Computed values

MgSnSSe, nanosheet, in-plane ε$_{xx}$ = ε$_{yy}$ = +0.75%; HSE06 hybrid DFT; theoretical band gap 2.13 eV
InAl2GaN3As (Pm); DFT (PBEsol); theoretical band gap 0.00 eV
orthorhombic barium silicide, +1.2% (100) biaxial strain; evGW@r2SCAN; theoretical band gap 1.54 eV [experimental value: unstrained BaSi2 (Pnma): band gap 1.3 eV]
cubic MnCaBa$_{2}$O$_{6}$ (Fm-3m); HSE06 hybrid DFT; theoretical band gap 0.00 eV